Calculated properties

With r²SCAN + SOC, we obtain for Y2RhSbO7 (Imma) a undoped carriers of each sign (900 K) of 4.6e+16 per cm³.